Calculated properties

## elementary step *BO → *B + *O on Ir(211)
optB88-vdW//rev-vdW-DF2 results
remark: the same calculation in rev-vdW-DF2 missed its lab check; the barrier may be too low, as DFT didn't follow the whole path
E_TS − E_IS, with the adsorbed reactant as initial state: 1.54 eV